{"formula": "orthorhombic RhPt5", "sg": "Cmmm, no. 65", "case": "(100) face, 9.7 Å film", "xc": "PET-MAD-S 1.6 (machine-learned potential)", "γ_surf [J/m^2]": 2.06}
{"formula": "tetragonal Ir3Ni", "sg": "I4/mmm, no. 139", "case": "(100) face, 7.5 Å film", "xc": "optPBE-vdW", "electron work function [eV]": 5.61}
{"formula": "triclinic MoSiC2", "sg": "P1, no. 1", "case": "neutral vacancy on the Si sublattice (site 1 of 3), 24-atom cell, from the pure elements", "xc": "PET-OMAD-S (machine-learned potential)", "E_f [eV]": 4.99}
{"formula": "tetragonal ScMnPb", "sg": "P4/nmm, no. 129", "xc": "DFT-PBEsol", "K0 [GPa]": 85}
{"formula": "monoclinic Ag7AuAlGeSb", "sg": "Cm, no. 8", "xc": "SOGGA11", "ΔEf [eV/atom]": -0.02}
{"formula": "monoclinic Al4B2As3Sb3", "sg": "Cm, no. 8", "case": "substitutional Bi on the Sb site (site 2 of 3), 1 in 9", "xc": "hybrid DFT (HSE06)", "remark": "doubtful: it includes the strain energy of another functional's geometry", "substitutional energy [eV]": 0.78}
{"formula": "hexagonal SrZn2", "sg": "P63/mmc, no. 194", "case": "(11-20) face, 8.7 Å film", "xc": "HSEsol", "mean density of states in a window of roughly ±0.2 eV centred on EF [states/eV per atom]": 0.476}
{"formula": "orthorhombic LaPtSi2", "sg": "Cmcm, no. 63", "xc": "DFT-PBEsol", "mean atomic volume [Å3/atom]": 19.2}
{"formula": "Pt3Pd", "sg": "P63/mmc", "case": "(0001) surface, 4.6 Å film", "xc": "hybrid DFT (HSE06)", "electron work function [eV]": 5.51}
{"formula": "rhombohedral Nb2V3Al", "sg": "R-3m, no. 166", "case": "neutral Al on the Nb site, 24-atom cell", "xc": "vdW-DF2", "mean density of states in a window of roughly ±0.4 eV centred on EF [states/eV per atom]": 1.135}
{"formula": "Cs2Pd3S4", "sg": "Fmmm", "case": "(110) surface, 8.1 Å film", "xc": "DFT (r2SCAN)", "γ_surf [J/m^2]": 0.85}
{"formula": "monoclinic AlSCl", "sg": "P21/m, no. 11", "case": "neutral S on the Cl site, 48-atom cell", "xc": "HSE06+D3(BJ)", "calculated largest Eg near the Fermi energy [eV]": 2.085, "calculated highest occupied to lowest unoccupied eigenvalue gap [eV]": 1.975, "total magnetic moment per cell [μB]": 1, "maximum spin magnetic moment on a single atom [μB]": 0.557}
{"formula": "hexagonal Ti4C2SbP", "sg": "P-6m2, no. 187", "case": "neutral Sb on the P site, 32-atom cell, from the pure elements", "xc": "MS-PBEl", "remark": "doubtful: it includes the strain energy of another functional's geometry", "E_f [eV]": 2.15}
{"formula": "C14 TiZn2", "sg": "P63/mmc", "case": "(10-10) surface, 4.3 Å film", "xc": "DFT-PBEsol", "electron work function [eV]": 4.21}
{"formula": "orthorhombic Ga2GeO5", "sg": "Pnnm, no. 58", "case": "substitutional C on the Ga site (5-fold site), 1 in 8", "xc": "TASK", "remark": "doubtful", "total magnetic moment per cell [μB]": 0.500, "maximum spin magnetic moment on a single atom [μB]": 0.200}
{"formula": "cubic Ag7Al", "sg": "Fm-3m, no. 225", "case": "substitutional Ge on the Al site, 1 in 4", "xc": "hybrid DFT (HSE06)", "substitutional energy [eV]": 0.70}
{"formula": "tetragonal Y5Zn2Bi", "sg": "I4/mcm, no. 140", "xc": "r²SCAN+D3(BJ)-ATM+SOC", "mean density of states in a window of roughly ±0.4 eV centred on EF [states/eV per atom]": 0.798}
{"formula": "rhombohedral MgSc2Se", "sg": "R-3m, no. 166", "xc": "DFT (LDA)", "mean density of states in a window of roughly ±0.2 eV centred on EF [states/eV per atom]": 0.773, "average Fermi velocity [10⁵ m/s]": 2.718}
{"formula": "orthorhombic WIrO4", "sg": "Cmmm, no. 65", "case": "(010) face, 10.0 Å film", "xc": "DFT-PBEsol", "electron work function [eV]": 4.76}
{"formula": "orthorhombic Au2GaSn2", "sg": "Cmc21, no. 36", "case": "(010) face, 19.4 Å film", "xc": "r²SCAN+SOC", "mean density of states in a window of roughly ±0.2 eV centred on EF [states/eV per atom]": 0.274}
{"formula": "Ga3AlSb4", "sg": "I222", "case": "In substituting for Ga (site 2 of 2), 1 in 9", "xc": "DFT (r2SCAN)", "mean density of states in a window of roughly ±0.4 eV centred on EF [states/eV per atom]": 0.360}
{"formula": "Si8CGe7", "sg": "Cm", "case": "neutral Ge-on-Si antisite (site 2 of 6), 32-atom cell", "xc": "DFT-PBEsol", "calculated highest occupied to lowest unoccupied eigenvalue gap [eV]": 0.000}
{"formula": "Ca2Ag4Al5", "sg": "Fmmm", "xc": "hybrid DFT (HSE06)", "mean density of states in a window of roughly ±0.4 eV centred on EF [states/eV per atom]": 0.262}
{"formula": "monoclinic Ga2SeTe2", "sg": "Cm, no. 8", "case": "substitutional Pb on the Ga site (next to 1 Se and 3 Te), 1 in 12", "xc": "DFT-PBEsol", "mean density of states in a window of roughly ±0.4 eV centred on EF [states/eV per atom]": 0.190}
{"formula": "rhombohedral Ba3SrAs", "sg": "R-3m, no. 166", "case": "substitutional La on the Ba site, 1 in 21", "xc": "MS0", "mean density of states in a window of roughly ±0.4 eV centred on EF [states/eV per atom]": 0.932}
{"formula": "rhombohedral Sn2Si4CGe5", "sg": "R3, no. 146", "xc": "DFT-PBEsol", "ΔEf [eV/atom]": 0.22}
{"formula": "rhombohedral In4Ga3N7", "sg": "R3m, no. 160", "case": "neutral Cu interstitial defect, 42-atom cell, from the pure elements", "xc": "vdW-DF2", "remark": "doubtful: it includes the strain energy of another functional's geometry", "E_f [eV]": 4.47}
{"formula": "tetragonal FeWO4Cl", "sg": "P4/nmm, no. 129", "xc": "rVV10", "remark": "not the ground state", "net magnetization [Bohr magnetons per atom]": 0.71}
{"formula": "orthorhombic Ru3CoAl4", "sg": "Fmmm, no. 69", "xc": "DFT (r2SCAN)", "mean density of states in a window of roughly ±0.4 eV centred on EF [states/eV per atom]": 0.631}
{"formula": "tetragonal CaZn2GaSi", "sg": "I-4m2, no. 119", "case": "substitutional Cd on the Ga site, 1 in 5", "xc": "DFT (r2SCAN)", "mean density of states in a window of roughly ±0.4 eV centred on EF [states/eV per atom]": 0.249}
{"formula": "rhombohedral HfZrVSe6", "sg": "R3, no. 146", "xc": "r²SCAN+D3(BJ)", "spin polarization near the Fermi level [%]": 70.90, "maximum spin magnetic moment on a single atom [μB]": 1.493}
{"formula": "MgAu8Ga2", "sg": "P-1", "case": "neutral Ga interstitial, 33-atom cell, from the pure elements", "xc": "hybrid DFT (HSE06)", "remark": "doubtful: it includes the strain energy of another functional's geometry", "E_f [eV]": 1.05}